DFT results

We ran r²SCAN on L12 Fe3Ni in Pm-3m and found that its density is 8.06 g/cm³, its energy above competing phases is 85 meV/atom, its cohesive energy is 4.64 eV/atom and its states at Fermi level is 0.97 per eV per atom. When Zn6VO4(PO4)3 in P1 is calculated with r²SCAN, the density is 3.91 g/cm³, the energy above competing phases is 5 meV/atom and the cohesive energy is 4.79 eV/atom. When Y4Ga2O9 in P21/c is calculated with r²SCAN+rVV10, the density is 5.09 g/cm³, the energy above competing phases is 39 meV/atom and the cohesive energy is 6.60 eV/atom. When In3PTe2Se in Pmn21 is calculated with r²SCAN+rVV10, the density is 5.41 g/cm³, the cohesive energy is 3.18 eV/atom and the states at Fermi level is 0.005 per eV per atom.